First-principles data

ordered Ge₀.₇₅Si₀.₂₅ (space group #156) (-0.5% uniaxial strain along [0001]) was studied in Tersoff (force field), where its volume equals 21.9 Å³/atom.

Within r2SCAN+rVV10, PdS₄Zr (space group #10) (+2.4% biaxial strain in the (100) plane, other dimensions held) (remark: without LO-TO splitting) is found to have a top optical phonon of 325 cm-1.

Within DFT-PBE, AlGa₂LuO₆ (space group #146) (-2% uniaxial strain along [0001]) is found to have a mean electron mass of 0.31 m_e.

Al₂O₈SnZn₃ (space group #8) (on the lattice of Cd3Al2SnO8) was studied in r2SCAN+D3(BJ), where its mean electron mass equals 0.26 m_e.

Hf₂N₃Ti (space group #164) (-4.5% biaxial strain in the (0001) plane, other dimensions held) was studied in vdW-DF-cx, where its density of states within about 0.2 eV of the Fermi level equals 0.290 states/eV per atom.

CdMgO₆Zn₄ (space group #10) (-1.6% biaxial strain in the (001) plane) was studied in DFT-PBE, where its volume equals 10.4 Å³/atom.

MoN₂Nb (space group #44) (+3% biaxial strain in the (001) plane) was studied in DFT (LDA), where its calculated band gap equals 0.00 eV.

Within DFT-r2SCAN, a sheet of W2S3Se (remark: doubtful: it includes the strain energy of another functional's geometry) is found to have an energy of formation of -0.82 eV/atom.

Within SevenNet-l3i5+D3(BJ) (machine-learned potential), LuSi2NbO8 (space group I-4m2) is found to have a bulk modulus of 225 GPa.

CdO₄Sn₂Zn (space group #44) (at 1.5 GPa) was studied in DFT (LDA) (remark: doubtful), where its hole mass (harmonic mean over directions) equals 0.465 m_e.

Within DFT-PBE, Ti4IrCu3 (space group P4/mmm) is found to have a density of states within about 0.2 eV of the Fermi level of 1.178 states/eV per atom.

BiKO₆Zr₂ (space group #25) (+2.4% uniaxial strain along [010]) was studied in GLLB-SC, where its calculated band gap equals 5.83 eV.